r²SCAN gives Cu2InGaSe4 in I-42m a density ρ of 5.64 g/cc, an energy above the convex hull of competing phases of 4 meV atom⁻¹ and a cohesive energy (E_coh) of 3.46 eV atom⁻¹.